* Y3PAs2 (I4/mmm): LDA cell volume per atom 22.5 Å3/atom
* Zr2Sn2S4Se3Te (P3m1), m/n superlattice, m = 2, n = 2: rev-vdW-DF2 cell volume per atom 24.9 Å3/atom
* In4SeS (R-3m), 2 + 2 superlattice: HSE cell volume per atom 26.7 Å3/atom
* PtCo4 (I4/m): GGA-PBEsol cell volume per atom 11.4 Å3/atom